Calculated properties

Sc2ON in R-3m
functional: r2SCAN
ΔEf: -2.77 eV atom⁻¹

PbPrCl5 in P-6m2
functional: r²SCAN+rVV10
ΔEf: -1.94 eV atom⁻¹

trigonal S2Sb2Se in P3m1
functional: r2SCAN
ΔEf: -0.24 eV atom⁻¹

monoclinic BeF4Mg in C2/m
functional: r2SCAN
ΔEf: -3.59 eV atom⁻¹

hexagonal BaGaInP2 in P-6m2
functional: r2SCAN
ΔEf: -0.74 eV atom⁻¹

cubic Ca2NF (calcium nitride fluoride) in Fd-3m
functional: r2SCAN
ΔEf: -2.26 eV atom⁻¹

Ga4Se3S in P3m1
functional: vdW-DF-cx
ΔEf: -0.57 eV atom⁻¹

orthorhombic OsTa in Cmmm
functional: r2SCAN
ΔEf: -0.34 eV atom⁻¹

rhombohedral ClHZr in R-3m
functional: r2SCAN
ΔEf: -1.24 eV atom⁻¹

monoclinic MoNaNbO6 in P21
functional: r²SCANh
ΔEf: -2.42 eV atom⁻¹

monoclinic Nb2Ti in C2/m
functional: r2SCAN
ΔEf: 0.03 eV atom⁻¹

tetragonal Ga2Pd2Sr in I4/mmm
functional: r2SCAN
ΔEf: -0.74 eV atom⁻¹

Sc3Ga3Al2O12 in Ia-3d
functional: r2SCAN
ΔEf: -3.02 eV atom⁻¹

tetragonal PtSc2Tc in P4/mmm
functional: r2SCAN
ΔEf: -0.77 eV atom⁻¹

tetragonal AuO2 (gold dioxide) in P42/mnm
functional: PBEsol
ΔEf: 0.07 eV atom⁻¹

Cu2ZrSeI4 in I4
functional: r²SCAN+rVV10
ΔEf: -0.60 eV atom⁻¹

tetragonal B2Ir2La in I4/mmm
functional: PBEsol
ΔEf: -0.67 eV atom⁻¹

TlAlF4 in I4/mcm
functional: HSE06
ΔEf: -3.12 eV atom⁻¹

ScAl2Si2 in P-3m1
functional: r2SCAN
ΔEf: -0.32 eV atom⁻¹

rhombohedral CuI6LiTh in R3
functional: r²SCAN+rVV10
ΔEf: -1.09 eV atom⁻¹

orthorhombic HgCrO4 (mercuric chromate) in Imma, without spin polarization
functional: r²SCAN+rVV10
ΔEf: -1.32 eV atom⁻¹

trigonal Pb3S17Zn17 in P3m1
functional: r2SCAN
ΔEf: -0.89 eV atom⁻¹

orthorhombic K2LiNbO4 in Pca21
functional: r2SCAN
ΔEf: -2.45 eV atom⁻¹

monoclinic Hg2Se4Tl2Zn in C2/c
functional: r²SCAN+rVV10
ΔEf: -0.45 eV atom⁻¹